## amorphous phase of GeSe$_{2}$, one Ne atom, static geometry at the minimum-energy site of one simulation cell, centre 3.45 Å from the closest atom of the guest-free glass, closest contact Ne···Se = 3.50 Å
r²SCAN+rVV10 results
remark: a learned potential made the glass
atoms-in-molecules (AIM) charge on neon: -0.03 e
Δr$_{max}$ of the host atoms: 0.06 Å
distortion energy of the glass matrix: 0.00 eV

## amorphous phase of GeS$_{2}$, one Ne atom, saddle point at a single cell's diffusion bottleneck, whose center is 2.39 Å from the closest atom of the guest-free glass, closest contact d(Ne–S) = 2.75 Å
r²SCAN+rVV10 results
remark: a learned potential made the glass; the barrier is only a lower bound for its path; the top is approximate, as no saddle converged
atoms-in-molecules (AIM) charge on neon: -0.04 e
Δr$_{max}$ of the host atoms: 0.45 Å
distortion energy of the glass matrix: 0.14 eV